We ran transition-state theory on rev-vdW-DF2//r2SCAN+rVV10 on the reaction O-[C3H9Si]* + MoCl5 → O-MoCl4* + [C3H9Si]Cl at a full inhibitor layer of (dimethylamino)trimethylsilane (bound by SiMe3(NMe2) + H* → SiC3H9* + C2H7N; 2.7 per nm²) on amorphous WO3 with 4.1 × 10¹⁴ OH/cm² (model of W native oxide) (A = 1.46 nm², P = 10 Pa) (remark: not checked against measurements; a surface atom is drawn up, over an unknown barrier; an unconfirmed saddle; one patch of a glass that a learned potential made; with estimated vibrations) and found that its log10 of the net rate per site in s⁻¹, ignoring competing reactions (250 °C) is -19.5, its log10 of the net rate per site in s⁻¹, ignoring competing reactions (400 °C) is -15.5 and its log10 of the net rate per site in s⁻¹, ignoring competing reactions (550 °C) is -13.0.

We ran PBE0-D3(BJ) on the gas-phase reaction Zn(CH2Ph)Cl → ZnCl + CH2Ph (remark: the same calculation in ωB97M-V missed its lab check) and found that its bond dissociation enthalpy at 298 K is 242.6 kJ/mol and its reaction entropy at 298 K and 1 bar is 158 J/(mol K).

When the cyclo-CH2CH2CH2CHCH adsorption structure on Ir(211) is calculated with RPBE//rev-vdW-DF2 (remark: the same calculation in rev-vdW-DF2 missed its lab check), the adsorption energy (negative if bound) is -1.04 eV and the formation energy (against CH4(g) and H2(g)) is 4.33 eV.

We ran HSE06 on r2SCAN geometries on an O atom (bonded to 1 In and 3 Zn; 2.42 Å from the defect) at interstitial H (charge -1; as H on metal; nearest metals In at 1.9 Å, In at 2.0 Å, Zn at 2.2 Å, Ga at 3.2 Å and Zn at 3.3 Å) in amorphous InGaZnO4 of low density (5.53 g/cm³) (remark: such values missed their lab check; a learned potential made the glass; usually not the lowest form at this charge) and found that its quadrupole coupling C_Q of ¹⁷O is 3.37 MHz.